First-principles data

Formula; Space group; Case; Functional; Remark; Result; experiment
ZrTiSi4; Amm2; neutral Si vacancy (site 1 of 4), 30-atom cell, from the pure elements; MACE-MPA-0 (machine-learned potential); -; defect formation energy 1.00 eV; -
HfZrSe2Te2; P2/m; sheet, 4 layers; r2SCAN+D3(BJ)-ATM+SOC; -; density of states within about 0.2 eV of the Fermi level 0.142 states/eV per atom; -
Ba2ScTaO6; P4/mmm, #123; N(O) (next to 1 Ta), 1 out of 24; DFT-PBEsol; doubtful: the moment doesn't fit the electron count, so bands are partly filled on this k-mesh; "net spin moment of the cell 0.786 μB; largest spin moment on one atom 0.366 μB"; -
auricupride (AuCu3); -; (111) surface, 6.4 Å thick layer; DFT-PBEsol; -; surface energy 1.45 J/m2; -
cuprite Cu2O(111) surface; -; 4.9 Å thick layer; DFT-PBEsol; -; computed band gap 0.75 eV; bulk Cu2O (cuprite, Pn-3m): band gap = 2.2 eV
LaYNb2O8; C2; H substituting for O (site 1 of 4), 12.5% H; DFT-PBEsol; doubtful: the run may have ended in a false, metastable or unconverged electronic or spin state; "net spin moment of the cell 0.042 μB; largest spin moment on one atom 0.020 μB"; -
CaPdF6; R-3, #148; Sc(Ca), 1 out of 4; DFT-PBEsol; -; "lattice constant a 5.220 Å; lattice constant c 14.42 Å; mean distance from the doped site to its 6 nearest neighbours 2.032 Å; change in volume per atom -1.002 %"; -
Cd6S3TeSe2; P31m; -; DFT-PBE; -; "density 5.072 g/cm³; mean distance to the nearest neighbour 2.614 Å; lattice constant a 7.506 Å; lattice constant c 7.087 Å; mean distance from Se to its 4 nearest neighbours 2.661 Å; mean distance from Te to its 4 nearest neighbours 2.820 Å"; -
SrAg2As2; I4/mmm, #139; -; PET-OMAD-S (machine-learned potential); -; volume 21.5 Å³/atom; -
GeSiO4; C2221; (110) surface, 5.1 Å film; DFT-PBE; -; "mean distance to the nearest neighbour 1.669 Å; distance between the film's outermost nuclei 2.394 Å; shortest distance between two atoms 1.634 Å"; -
WN(10-10) surface; P6_3mc, #186; 5.1 Å thick layer; DFT-PBE; -; work function 4.90 eV; WN (phase not stated): work function = 5 eV
beta-Ga2O3(110) surface; -; 6.0 Å thick layer; DFT-PBE; doubtful: the cells may differ in a second way, such as a distortion that only some of them made, so their differences needn't come from the stated change; computed band gap 2.28 eV; bulk Ga2O3 (monoclinic, C2/m): band gap = 4.9 eV